Calculated properties

According to r2SCAN+rVV10, C7H8N2 [I-4, No. 82] has an in-plane electron effective mass m*ab of 5.6 mₑ and an electron mass parallel to the c-axis of 12 mₑ.